Calculated properties

* CuAu-type NaBi: r²SCAN, from the optical spectrum ħω_p (Drude) 7.53 eV
* monoclinic sodium bromite (space group C2/c): r²SCAN, of the electrons alone, at long wavelengths birefringence 0.339
* Bi2InSe4I (space group R3m): r²SCAN+rVV10 energy relative to competing phases 32 meV/atom
* tetragonal SrMg6Cd2 (112) (space group P4/mmm): r²SCAN E_vac − E_F 3.61 eV
* monoclinic PbSnW2O8 (space group C2): r²SCAN+rVV10 calculated E_g (direct) 2.95 eV
* hexagonal CaBeSi (space group P-6m2): r²SCAN logarithmic moment ω_log of the Eliashberg spectral function at the r2SCAN level 29.7 meV, λ_L (clean limit, r2SCAN) 69 nm, ξ_clean (r²SCAN) 1036 nm, relative width of the superconducting gap distribution on the Fermi surface (r2SCAN functional) 104 %, r2SCAN-calculated λ × mean-squared phonon energy 595 meV², thermodynamic critical field μ₀H_c(T = 0 K) 4 mT
* tetragonal Zr2SiH (space group I4/mcm): PBEsol formation energy -0.87 eV atom⁻¹
* orthorhombic diiridium trisulfide (space group Pbcn): HSE06 calculated E_g (direct) 1.82 eV
* orthorhombic GdNi2B6 (space group Immm): a learned potential, quasi-harmonic to first order, on a structure that the potential relaxed and DFT didn't mean linear thermal expansivity at room temperature calculated with a machine-learned force field (MLFF) 8.2 ppm/°C, mean α_L (ML potential, 300–1000 K) 10.2 ppm/°C, MLIP-predicted mode-averaged Gruneisen parameter at room temperature 1.67, thermal pressure coefficient at room temperature from a machine-learning potential 5.17 MPa/K, linear thermal expansion coefficient along the a axis at room temperature from a machine-learning potential 9.6 ppm/°C, b-axis CTE at room temperature (ML potential) 4.0 ppm/°C
* monoclinic ScAlSe3 (space group C2/m): rev-vdW-DF2 calculated E_g (direct) 1.39 eV
* cubic Th2PoTe (space group Fm-3m): isotropic Eliashberg theory in PBEsol isotropic Eliashberg T_c 0.0 K
* rhombohedral Bi2ScInO6 (space group R3): r²SCAN atomic volume 14.1 Å^3/atom